Computed values

Formula; System; Theory; Remark; Result
Si nitride Si-N scission by HF (Si(NHSiH3)(OH)2-NHSiH3 cluster, aqueous phase); 3 extra explicit H2O, [etchant] = 1 M, associative pathway; B3LYP-D4/C-PCM; "this method missed its lab check; another path, with a much lower barrier, may be taken instead; ωB97M-V's Si-N barriers are far below those from measured etch rates"; Gibbs energy rise at 25 °C (between the two points that set ωB97M-V's barrier) 54.9 kJ/mol
RuO4(ads) → RuO3(ads) + O(ads) on Ru(0001) at a NH precoverage of 5.9 nm⁻²; cell cross-section 1.02 nm^2; harmonic transition-state theory on RPBE//rev-vdW-DF2; "an adsorbed state may be short-lived; may be too fast, as any rise to the separated fragments isn't counted"; "log10 of the forward rate constant in s⁻¹ (200 °C) 12.4; log10 of the forward rate constant in s⁻¹ (300 °C) 12.5; log10 of the forward rate constant in s⁻¹ (400 °C) 12.5"